Computed values

| Formula | Symmetry | System | Functional | Largest long-lived d-shell local moment in the paramagnetic state [μ_B] | Maximum instantaneous local moment of a d shell [μ_B] |
|---|---|---|---|---|---|
| VFePt2(001) surface | Pmmn, no. 59 | slab thickness = 9.4 Å | PBEsol+DMFT | 2.474 | 2.715 |
| La2MnPt9 | P4/mmm, no. 123 | neutral Pt vacancy (site 3 of 4), 24-site supercell | PBEsol+DMFT | 4.002 | 4.092 |
| YMnPt6 | P4/mmm, no. 123 | Pd on the Pt site (next to 8 Pt and 4 Y), 1 in every 24 substituted | PBEsol+DMFT | 4.058 | 4.148 |
| Nb2MoCrN4 | C2/m, no. 12 | neutral interstitial N, 32-site supercell | PBEsol+DMFT | 2.502 | 2.810 |